First-principles data

[LDA] polar Pca2₁ phase of HfO2 with 6.25 cat.% Ca and 6.25 cat.% W, σ = 0, one Hf28Ca2W2O64 SQS supercell, coherent polarization reversal with polar/spacer layer exchange (remark: not checked against measurements): energy of the polarization-reversed state with respect to the starting state, for a fixed dopant arrangement = -3.3 meV per formula unit, Psp (half the switching charge along c) = 56.6 μC/cm²
[LDA] polar orthorhombic (Pca21) HfO2 with Al on 6.25% of the cation sites and H on 3.12% of the anion sites, stress-free, one quasi-random Hf30Al2O62H2 cell, uniform polarization reversal with the polar and spacer layers swapping roles (remark: not checked against measurements): energy of the polarization-reversed state with respect to the starting state, for a fixed dopant arrangement = 35.9 meV per formula unit, Psp (half the switching charge along c) = 51.3 μC/cm²
[r2SCAN+rVV10] polar orthorhombic (Pca21) HfO2 with Ti on 6.25% of the cation sites, (001) film at +2% biaxial strain, one quasi-random Hf30Ti2O64 cell, uniform polarization reversal through the tetragonal structure (remark: not checked against measurements; the tetragonal structure is no minimum here, so the path may pass by others): energy of the polarization-reversed state with respect to the starting state, for a fixed dopant arrangement = 2.5 meV per formula unit, Psp (half the switching charge along c) = 43.7 μC/cm²